Calculated properties

The (100) face of PdNb2 in Fmmm, no. 69 (3.6-Å-thick slab) was studied in mBEEF, where its density of states within about 0.2 eV of the Fermi energy equals 1.238 states/eV per atom. A (100) surface slab of Pt7Mg3 (approximately 14 Å thick, {110} in cubic notation) was studied in r2SCAN, where its density of states within about 0.2 eV of the Fermi energy equals 0.607 states/eV per atom. Within r2SCAN, the (110) surface of YAlC in Cmcm (6.5 Å film) is found to have a density of states within about 0.2 eV of the Fermi energy of 0.294 states/eV per atom. The (110) face of ordered W0.4Mo0.6 in I4/mmm, no. 139 (8.9-Å-thick slab) was studied in r2SCAN, where its density of states within about 0.2 eV of the Fermi energy equals 0.752 states/eV per atom. As3Se4 in R-3m was studied in LDA, where its density of states within about 0.2 eV of the Fermi energy equals 0.431 states/eV per atom. The (110) surface of V3Al in P4/mmm (8.6 Å film) was studied in HSE06, where its density of states within about 0.2 eV of the Fermi energy equals 0.705 states/eV per atom. Within HSE06, the (10-10) surface of Sc3Ir2In3 in P-62m (6.4 Å film) is found to have a density of states within about 0.2 eV of the Fermi energy of 0.572 states/eV per atom. Within r2SCAN, the (110) surface of ZrTaIr2 in P4/mmm (10.5 Å film) is found to have a density of states within about 0.2 eV of the Fermi energy of 0.920 states/eV per atom. Within r2SCAN, the (100) face of VNb2ZrN4 in Imm2, no. 44 (7.4-Å-thick slab) is found to have a density of states within about 0.2 eV of the Fermi energy of 0.545 states/eV per atom. Within optPBE-vdW, the (110) face of Heusler SnNiRh2 (4.3-Å-thick slab) is found to have a density of states within about 0.2 eV of the Fermi energy of 1.341 states/eV per atom, a spin polarisation near the Fermi level of -44.36 % and a maximum spin magnetic moment on a single atom of 0.793 Bohr magnetons. The (100) surface of Zr2Rh2Ag in P4/mbm (11.2 Å film) was studied in HSE06 (remark: doubtful), where its density of states within about 0.2 eV of the Fermi energy equals 0.645 states/eV per atom. The (110) face of ordered Hf1.5Zr0.5Pd in P4mm, no. 99 (4.6-Å-thick slab) was studied in HSE06, where its density of states within about 0.2 eV of the Fermi energy equals 0.685 states/eV per atom. Within PBEsol, a (001) surface slab of GaInCa3 (approximately 8 Å in thickness, {110}-oriented with respect to the parent tetragonal axes) is found to have a density of states within about 0.2 eV of the Fermi energy of 0.805 states/eV per atom. The (100) face of CuY2Se in Cmcm, no. 63 (11.6-Å-thick slab) was studied in vdW-DF3-opt1, where its density of states within about 0.2 eV of the Fermi energy equals 0.799 states/eV per atom. Ca3Ga4Si2 in C2/m was studied in HISS, where its density of states within about 0.2 eV of the Fermi energy equals 0.211 states/eV per atom. The (11-20) face of Cr4GeC2As in P-6m2, no. 187 (7.3-Å-thick slab) was studied in HSE06, where its density of states within about 0.2 eV of the Fermi energy equals 0.198 states/eV per atom, its spin polarisation near the Fermi level equals 8.92 % and its maximum spin magnetic moment on a single atom equals 2.553 Bohr magnetons.